Calculated properties

Task: estimate the HISS result for a (10-10)-oriented Pd<sub>2</sub>Te<sub>3</sub> surface in P-3m1, #164 (14.2 Å slab).
Answer: N(E) within ~0.2 eV of E<sub>F</sub> 0.211 states/eV per atom

Experiment gives MgO (Fm-3m) an electron affinity of 1 eV.
Task: estimate the SCAN result for the (11-20) surface of MgO in P63mc (8.1 Å film).
Answer: electron affinity χ 2.29 eV